Computed values

O2CH⁺ (rearranged structure) + GeCl3⁻ ion-pair channel of electron collisions with GeCl3(O2CH) in the gas phase by r2SCAN-D4//ωB97X-D3(BJ) (remark: not checked against measurements) -> thermochemical threshold energy at 0 K 7.50 eV
gas-phase ion-pair formation e⁻ + In(iPr)2 → In(iPr)⁺ + iPr⁻ + e⁻ by B2GP-PLYP-D3(BJ)//ωB97X-D3(BJ) (remark: not checked against measurements) -> thermochemical threshold energy at 0 K 7.62 eV
a-InGaZnO4 cooled at a rate of 3 × 10¹² K/s, In atom (bonded to 6 O at 2.10 to 2.35 Å), defect-free, quenched sample 8 by HSE06 on r2SCAN geometries (remark: such values missed their lab check, which had only other elements; a learned potential made the glass) -> quadrupole coupling C_Q of ¹¹⁵In -237 MHz
hexagonal La2O3 in P-3m1, Hf migration by the interstitial mechanism, path: the lowest for long-range travel within one plane, charge +4 by r²SCAN (remark: it may have changed its form; not checked against measurements) -> migration barrier at -2% biaxial strain in the (001) plane 1.686 eV, migration barrier at +2% biaxial strain in the (001) plane 1.633 eV
pair of neutral Ru and I atoms in vacuum, lowest electronic state found, classical scattering by the repulsive part of the potential, by centre-of-mass energy by scalar-relativistic LDA (remark: not checked against measurements) -> momentum-transfer cross section (at 100 eV) 5.35 Å², momentum-transfer cross section (at 300 eV) 3.49 Å², momentum-transfer cross section (at 1000 eV) 1.95 Å², momentum-transfer cross section (at 3000 eV) 1.06 Å²
amorphous SiO2 with 4.1 OH per nm², reaction O-H* + Hf(MeCp)2Me(OMe) → O-Hf(MeCp)2Me* + MeOH (Hf(MeCp)2Me(OMe) = methoxo(methyl)bis(methylcyclopentadienyl)hafnium) at a full inhibitor layer of butylphosphonic acid (bound by BuPO3H2 + OH* → PC4H10O3* + H2O; 3.4 per nm²), 1.45 nm² cell by r2SCAN+rVV10 (remark: a spectator ligand has slipped on or left its metal; an unconfirmed saddle; one patch of a glass that a learned potential made; the slab has a lower form) -> Bader charge of the reacting H atom at the transition state 0.67 e, Bader charge of the reacting Hf atom at the transition state 2.34 e
p(2×1)-O/Mo(110) (0.5 ML, threefold hollow), O atom (in O4Ru; bonded to Ru, and to 2 Mo of the surface) of reacted RuO4 (split into O3Ru (on Mo) and O (on Mo)), coverage 0.89 per nm² by PBEsol ΔSCF on r2SCAN+rVV10 geometries (remark: not checked against measurements; other products may be lower) -> core-level O 1s binding-energy shift (relative to O bonded to Ru in gaseous RuO4, after adding the adsorbate-free surface's work function) -3.82 eV
Ni2P in P-62m, r2SCAN structure by HSE06 + Boltzmann transport with a constant mean free path (remark: the same calculation in r2SCAN missed its lab check; a component's sign depends on the scattering that is assumed) -> ordinary weak-field Hall coefficient at 295 K (negative if electron-like) (field along a) 2.02 ×10⁻¹⁰ m³/C, ordinary weak-field Hall coefficient at 295 K (negative if electron-like) (field along c) 0.748 ×10⁻¹⁰ m³/C, ordinary weak-field Hall coefficient at 295 K (negative if electron-like) (averaged over directions) 1.59 ×10⁻¹⁰ m³/C
the gas-phase dissociation Si(allyl)Me3 → Si(allyl)Me2 + CH3 by ωB97M-V//ωB97X-D3(BJ) (remark: not checked against measurements) -> bond dissociation energy at 0 K 3.84 eV
ZnO in P63mc, wurtzite structure, in shear on (11-20) along [0001], other stresses relaxed by r²SCAN (remark: past the first instability in r2SCAN) -> lowest phonon frequency (over a small supercell's wavevectors without the translations, negative if imaginary, at 28% shear strain) 1.48 THz
Cu on W's site in free-standing monolayer 2H-WSe2 by HSE (remark: such sites, shapes and spins missed their lab check) -> distance from the Cu atom to its nearest neighbour, Se (charge -1) 2.41 Å, Bader charge of the Cu atom (charge -1) 0.51 e, distance from the Cu atom to its nearest neighbour, Se (charge -2) 2.42 Å, Bader charge of the Cu atom (charge -2) 0.52 e
amorphous In-Ga-Zn oxide (In:Ga:Zn = 1:2:1), defect-free by HSE06 on r2SCAN geometries (remark: such values missed their lab check; a learned potential made the glass) -> mean size of the quadrupole coupling C_Q of ¹⁷O (mean over 4 quenched samples) 4.30 MHz, mean size of the quadrupole coupling C_Q of ¹⁷O (lowest of 4 quenched samples) 4.15 MHz, mean size of the quadrupole coupling C_Q of ¹⁷O (highest of 4 quenched samples) 4.50 MHz, scatter (1σ) of the mean size of the quadrupole coupling C_Q of ¹⁷O (over 4 quenched samples) 0.17 MHz, mean size of the quadrupole coupling C_Q of ⁶⁷Zn (mean over 4 quenched samples) 23.9 MHz, mean size of the quadrupole coupling C_Q of ⁶⁷Zn (lowest of 4 quenched samples) 22.1 MHz
amorphous In-Ga-Zn-O (In:Ga:Zn = 4:2:3), O vacancy (charge +1; the missing O was bonded to 3 In; nearest metals In at 2.1 Å, In at 2.1 Å, In at 2.5 Å, Zn at 2.9 Å and In at 3.3 Å) by HSE (remark: not checked against measurements; a learned potential made the glass; it may ionize in a larger cell) -> energy relative to the mean of the two neighbouring charge states (positive if this form is never stable) 0.94 eV
Y-doped polar orthorhombic HfO2 (Pca2₁) with Y on 18.8% of cation sites and charge-compensating vacancies on 4.69% of O sites, stress-free, one quasi-random Hf26Y6O61 cell by HSE (remark: not checked against measurements; the polar phase is strongly distorted) -> mean optical permittivity 4.24
near-interfacial V_O defect containing 2 added H atoms, a-HfO2 on a-InGaZn4O7, 1.8 Å into the amorphous HfO2 from interface 1 by TASK (remark: one site in one model; shallow levels aren't counted; the passivant doesn't stay bonded at the defect) -> stable charge with the Fermi level at the VBM of amorphous InGaZn4O7 4 e, stable charge with the Fermi level at the CBM of amorphous InGaZn4O7 2 e
the gas-phase reaction Al(CH2CHCH2)Cl2 → Al(CH2CHCH)Cl + HCl by transition-state theory on r2SCAN-D4//PBE0-D3(BJ) with Lindemann falloff (remark: the same calculation in ωB97M-V missed its lab check on main-group rates; the saddle lies below the separated products) -> log10 of the rate constant in s⁻¹ (300 °C, in 100 Pa of N2) -7.3
free-standing HfO2 slab (parent phase: monoclinic P21/c, orientation: (110), cation layers: 8), with 1 × (O replaced by 2 Cl) on each face per 38 Å² cell by r2SCAN+rVV10 (remark: not checked against measurements; the k-mesh can miss a band edge) -> ionisation energy (mean of both faces) 8.40 eV, electron affinity (mean of both faces) 4.20 eV, calculated band gap (counting any surface states) 4.2 eV
wurtzite-structure AlN with 33.3% of its cation sites occupied by Sc, (0001) film at -3% biaxial strain, one quasi-random Al32Sc16N48 cell by GGA-PBEsol (remark: not checked against measurements) -> longitudinal sound speed along c at open circuit 9.20 km/s
Si(110) with top-site H termination (one H per top Si atom) and 9.6 Br per nm² substituted for H, reaction H(surface) + 1/2 Br2(g) → Br(surface) + 1/2 H2(g), 1.25 nm² cell by RPBE//r2SCAN+rVV10 (remark: r2SCAN+rVV10 missed its lab check on metals; a rebuilt layer, which a real surface needn't reach) -> mean reaction energy (from zero up to this coverage) -0.74 eV
gaseous BCl2(NHMe), name: dichloro(methylamino)borane by binary-encounter-Bethe (BEB) theory on Hartree-Fock orbitals with an ωB97M-V threshold (remark: not checked against measurements) -> total electron-impact ionization cross section at 100 eV 12.2 Å², total electron-impact ionization cross section at 200 eV 9.62 Å², total electron-impact ionization cross section at 500 eV 5.61 Å², total electron-impact ionization cross section at 1000 eV 3.39 Å²
amorphous In-Ga-Zn-O (In:Ga:Zn = 10:1:1), O atom (neighbours Ga at 1.92 Å (which has 5 O), In at 2.12 Å (5 O), In at 2.22 Å (5 O), In at 2.43 Å (6 O)), defect-free, quenched sample 2, 1 eV broadening, energy scale calibrated to ZnO's measured peak by r2SCAN with a full core hole (remark: such values missed their lab check; a learned potential made the glass) -> onset of the O K-edge absorption (where the cross-section reaches 0.25 Mb) 532.01 eV, centroid of the O K-edge absorption (over 528 to 548 eV) 538.11 eV, peak energy of the O K-edge absorption (1st of 2 peaks) 534.6 eV, peak energy of the O K-edge absorption (2nd of 2 peaks) 538.3 eV
HfO2 on SiO2/Si(001), Si atom (bonded to 4 Si at 2.34 to 2.35 Å; 2.7 Å from the defect's centre; 7.2 Å into the Si from the Si/SiO2 interface at the channel's lower face) at interstitial H (charge -1; 7.4 Å into the Si from the Si/SiO2 interface at the channel's lower face) in a stack by HSE06 ΔSCF (remark: atoms' shifts narrowly missed their lab check; one small model of the interface; the frozen core made Si's shifts 12% too large in test molecules) -> core-level Si 2p binding-energy shift (relative to the same atom without the defect) -0.49 eV
amorphous In-Ga-Zn-O (In:Ga:Zn = 3:1:1), O atom (bonded to 1 In, 2 Ga and 1 Zn; 3.29 Å from the defect) at interstitial H (charge +1; as a hydroxyl; nearest metals In at 2.5 Å, Ga at 2.6 Å, In at 2.7 Å, In at 2.7 Å and In at 2.8 Å) by r²SCAN (remark: not checked against measurements; a learned potential made the glass; without the cell's charged background, about 0.2 eV higher per unit of positive charge; with the core hole its sign may differ) -> initial-state O 1s binding-energy shift (relative to its element's mean in the defect-free film) 0.95 eV, initial-state O 1s binding-energy shift (relative to the same atom without the defect) 0.14 eV
a 4-layer stack of H-MoTe2 in AbA BcB CbC BcB stacking, sites lettered from the bottom, anions in capitals by HSE06-D3(BJ) on r2SCAN+rVV10 geometries (remark: not checked against measurements) -> electrostatic potential step (vacuum above minus below) -52.3 mV, out-of-plane 2D polarization (positive upward) -0.463 pC/m
an isolated pair of neutral Sc and Mo atoms, lowest electronic state found, classical scattering by the repulsive part of the potential, Mo striking Sc at rest, by laboratory energy by scalar-relativistic r2SCAN (remark: not checked against measurements) -> nuclear stopping cross section (at 313 eV) 516 eV Å², nuclear stopping cross section (at 940 eV) 981 eV Å², nuclear stopping cross section (at 3134 eV) 1790 eV Å², nuclear stopping cross section (at 9403 eV) 2660 eV Å²
CH2OH–NiSi(010) adsorption system (nickel/silicon surface termination, Miller indices in the b < a < c setting) by rev-vdW-DF2 (remark: this method missed its lab check) -> formation energy (against CH4(g), H2O(g) and H2(g)) 0.32 eV
4H-SiC in P63mc, substitutional Ta on the Si site (TaSi), on the 2a site with 4 C neighbours at a mean 1.88 Å by HSE -> distance from the Ta atom to its nearest neighbour, C (charge +1) 2.01 Å, displacement of the Ta atom from the lattice site (charge +1) 0.05 Å, distance from the Ta atom to its nearest neighbour, C (charge 0) 2.02 Å, displacement of the Ta atom from the lattice site (charge 0) 0.17 Å, distance from the Ta atom to its nearest neighbour, C (charge -1) 2.06 Å, displacement of the Ta atom from the lattice site (charge -1) 0.30 Å
amorphous oxide of In and Ga in the atomic ratio 1:1, O atom (bonded to 3 In and 1 Ga; 2.52 Å from the defect) at an O vacancy holding two H (charge 0; as two H on metals; the missing O was bonded to 1 In and 2 Ga; nearest metals Ga at 1.9 Å, Ga at 2.0 Å, In at 2.2 Å, In at 3.5 Å and Ga at 3.7 Å) by r²SCAN (remark: not checked against measurements; a learned potential made the glass; with the core hole its sign may differ) -> initial-state O 1s binding-energy shift (relative to its element's mean in the defect-free film) 0.70 eV, initial-state O 1s binding-energy shift (relative to the same atom without the defect) -0.11 eV
gaseous AlCl2(OEt), name: dichloro(ethoxo)aluminium by binary-encounter-Bethe (BEB) theory on Hartree-Fock orbitals with an ωB97M-V threshold (remark: not checked against measurements) -> electron-impact ionization rate coefficient (Maxwellian electrons, kT = 2 eV) 2.1e-16 m³/s, electron-impact ionization rate coefficient (Maxwellian electrons, kT = 3 eV) 2.2e-15 m³/s, electron-impact ionization rate coefficient (Maxwellian electrons, kT = 5 eV) 1.7e-14 m³/s, electron-impact ionization rate coefficient (Maxwellian electrons, kT = 10 eV) 9.7e-14 m³/s
(111)-oriented CoSi2 with a bare surface ending in the atomic planes Si, Co, Si, C atom (bonded to 2 O, and to Co of the surface) of intact adsorbed CO2, coverage 0.91 per nm² by r2SCAN on r2SCAN+rVV10 geometries -> Bader charge of C (ground state) 1.22 e, Bader charge of C (with the core hole, counting its charge) 0.23 e, adsorbate's gain of Bader electrons with the core hole (which overstates the charge transfer) 1.03
SrZnSb2 in Pnma, r2SCAN structure, axes b < c < a by PBEsol + Boltzmann transport with a constant mean free path (remark: not checked against measurements; without dispersion, so weakly bound layers or chains may lie too far apart; its Fermi surface is small, so slight doping could change this greatly) -> transverse orbital magnetoresistance Δρ/ρ (averaged over three axes, with field times mean free path at 100 T nm) 7.7 %, transverse orbital magnetoresistance Δρ/ρ (averaged over three axes, with field times mean free path at 1000 T nm) 210 %, longitudinal orbital magnetoresistance Δρ/ρ (averaged over three axes, with field times mean free path at 100 T nm) 1.3 %, longitudinal orbital magnetoresistance Δρ/ρ (averaged over three axes, with field times mean free path at 1000 T nm) 15 %
adlayer of TaCp on Si-terminated TaSi2(10-12), 1.53 nm² cell by rev-vdW-DF2 (remark: not checked against measurements; the surface itself rearranges; a forced packing, past saturation) -> mean formation energy per adsorbate (4.6 per nm², against Ta(s), CH4(g) and H2(g)) 4.98 eV, mean formation energy per adsorbate (5.2 per nm², against Ta(s), CH4(g) and H2(g)) 5.71 eV